Calculated properties

With EAM (force field), we obtain for Ta10CoCu [C2/m] a transverse elastic wave velocity in the polycrystal of 1.833 km/s and a Θ_D (elastic) of 238.9 K.